Computed values

When magnesium telluride (space group Pa-3) is calculated with a learned potential, on slabs that it relaxed and DFT didn't, the Wulff-averaged surface energy from slabs optimized by a machine learning interatomic potential without DFT relaxation is 0.43 J m⁻², the area fraction of the dominant facet family in the Wulff shape (MLIP-relaxed slabs, no DFT relaxation) is 56 %, the equilibrium morphology flatness from MLFF-optimised slabs without DFT re-optimisation is 1, the equilibrium crystal shape (ECS) elongation from MLFF-relaxed slabs without DFT relaxation is 1 and the Wulff shape sphericity (MLIP-relaxed slabs, no DFT relaxation) is 0.93.

When Pt5Te4 (space group I4/m) is calculated with r2SCAN, the density is 11.94 g/cc, the formation energy with respect to competing phases is 111 meV/atom, the atomization energy per atom is 4.39 eV/atom and the electronic density of states at the Fermi level N(EF) is 0.40 per eV per atom.